DFT results

* NiCuZn4 in C2/m: DFT (r2SCAN) Ni 3d projected DOS at the Fermi level (states/eV per Ni atom) 0.50, Cu 3d projected DOS at the Fermi level (states/eV per Cu atom) 0.057, Zn 3d projected DOS at the Fermi level (states/eV per Zn atom) 0.006